Calculated properties

Within r2SCAN+rVV10, C₁₀H₂₂I₂N₁₀NiS₂ (P1̄, no. 2) is found to have a site moments (Ni) of 1.62 μB.
Sr₃Co₂IrO₉ (C2, no. 5) was studied in r2SCAN+U, where its shear modulus equals 57.1 GPa, its Young's modulus equals 152 GPa, its Poisson ratio equals 0.33, its density equals 6.58 g/cm³, its hydrostatic bulk modulus equals 149 GPa and its universal anisotropy index equals 1.1.
C₇H₅F₂NO (P2₁/c, no. 14) was studied in r2SCAN+rVV10, where its quadrupole coupling size (N) equals 3.02 MHz and its highest NQR line (N) equals 2.51 MHz.
Within r²SCAN, Sc₄Ir₇Ga₆ (Im3̄m, no. 229) is found to have a states at Fermi level with spin-orbit coupling of 0.43 per eV per atom.